Task: estimate the hybrid DFT (HSE06) result for U2AsPS2 in P4/nmm (2 + 2 superlattice).
Answer: density of states within about 0.4 eV of the Fermi level 0.366 states/eV per atom, spin polarisation near the Fermi level 40.07 % and largest spin moment on one atom 2.242 μB

Task: estimate the DFT (r2SCAN) result for ZnEuGe in #194.
Answer: volume 22.6 Å³/atom

Q: What does hybrid DFT (HSE06) give for In3Ir2 in #164?
A: The density of states within about 0.4 eV of the Fermi level is 0.460 states/eV per atom.

Q: What does DFT (PBEsol) give for Ru2V5Ta5 in #47 (1 + 1 superlattice)?
A: The elastic Debye temperature is 337.1 K.

Task: estimate the DFT (PBEsol) result for Ta2NiRh in P2/m (2 + 2 superlattice).
Answer: density of states within about 0.4 eV of the Fermi level 0.940 states/eV per atom

Q: What does DFT (PBEsol) give for AuCuAgI2Br2 in #5 (1 + 1 superlattice)?
A: The volume is 29.3 Å³/atom.

Task: estimate the DFT-LDA result for 1T-titanium disulfide in #164.
Answer: density of states within about 0.4 eV of the Fermi level 0.265 states/eV per atom

Task: estimate the DFT (PBEsol) result for HgIn4SeS2 in #10.
Answer: volume 23.4 Å³/atom

Q: What does DFT (PBEsol) give for FeAlCu2S4 in #82?
A: The volume is 17.8 Å³/atom.

Task: estimate the DFT (r2SCAN) result for CeAuSbBi in #25.
Answer: calculated band gap 0.00 eV

Q: What does r2SCAN+D3(BJ)-ATM give for Y5C in #166?
A: The calculated band gap is 0.00 eV.

Task: estimate the DFT-LDA result for CdZnAs4 in #22 (1 + 1 superlattice).
Answer: hole mass (harmonic mean over directions) 0.197 m_e

Task: estimate the DD-r2SCANH result for CdMnCs2Br6 in #187 (2 + 2 superlattice) (remark: not the ground state).
Answer: largest spin moment on one atom 4.709 μB

Task: estimate the MACE-MPA-0 (machine-learned potential) result for GaInV4C2 in #187 (1 + 1 superlattice).
Answer: bulk modulus 171 GPa

Q: What does MS-B86bl give for MgHfZr in P21/m (2 + 2 superlattice)?
A: The density of states within about 0.4 eV of the Fermi level is 0.708 states/eV per atom.

Q: What does v2-sregTM give for Cd2ZnV in #123?
A: The density of states within about 0.4 eV of the Fermi level is 0.685 states/eV per atom.

Task: estimate the optB88-vdW result for GaRbAsH in #186 (remark: doubtful: it includes the strain energy of another functional's geometry).
Answer: formation energy -0.50 eV/atom

Q: What does DFT (PBEsol) give for Au3GaTe2Se2 in Cm (2 + 2 superlattice)?
A: The volume is 26.8 Å³/atom.

Q: What does hybrid DFT (HSE06) give for BaSrNi2Zn2Si2Ge2 in C222 (1 + 1 superlattice)?
A: The formation energy is -0.38 eV/atom.

Q: What does DFT (r2SCAN) give for Sc4FeCo in I422?
A: The volume is 18.4 Å³/atom.

Q: What does r2SCAN+D3(BJ) give for a nanosheet of Ga2TeSe (two layers, parallel, Se over a hollow)?
A: The lattice constant a is 3.917 Å, the mean distance to the nearest neighbour is 2.496 Å, the height between the outermost atoms is 13.12 Å and the spacing of the two layers' centres is 8.275 Å.

Q: What does PBEsol+SOC give for InSmSe2 in #166?
A: The net magnetic moment is 1.34 μB/atom.

Task: estimate the DFT (r2SCAN) result for magnesium telluride (MgTe) in #225.
Answer: onset of strong absorption (10 per μm) 3.008 eV, reflectance at 589 nm 26.12 %, refractive index at 589 nm 3.090, extinction coefficient at 589 nm 0.000 and refractive index at 193 nm 1.704

Q: What does DFT (r2SCAN) give for Ta2MoWN2 in P21/m (2 + 2 superlattice)?
A: The volume is 12.4 Å³/atom.

Task: estimate the r2SCAN0 result for rutile tin dioxide.
Answer: calculated band gap 4.13 eV
In experiments on SnO2 (P42/mnm), the band gap is 3.6 eV (bulk).

Task: estimate the EV93 result for tetragonal potassium niobate.
Answer: median energy of the optical transitions 5.602 eV

Task: estimate the RPA@PBEsol result for L12-ordered Pt3Co (remark: doubtful: it includes the strain energy of another functional's geometry).
Answer: formation energy -0.12 eV/atom

Task: estimate the DFT (PBEsol) result for Al4WCrTi4 in #83.
Answer: formation energy -0.12 eV/atom

Q: What does HISS give for In2BrCl in #123 (1 + 1 superlattice)?
A: The volume is 35.1 Å³/atom.

Task: estimate the hybrid DFT (HSE06) result for ZnMgC2N4 in #166 (1 + 1 superlattice).
Answer: mean electron effective mass 0.77 m_e

Task: estimate the SevenNet-0 (machine-learned potential) result for GaYSi2 in #123 (remark: doubtful: it relaxed to a cell whose proportions differ from the given one's by over 8%).
Answer: volume 18.6 Å³/atom

Q: What does SevenNet-0 (machine-learned potential) give for Ba2Ir3Pt in R-3m?
A: The bulk modulus is 130 GPa.